cubic Ca2ScTaO6 in Fm-3m by DFT (r2SCAN) -> density ρ 5.206 g/cm3, avg. NN distance r_NN 2.143 angstrom, a 8.005 angstrom, average distance between Ca and its 12 nearest neighbours 2.831 angstrom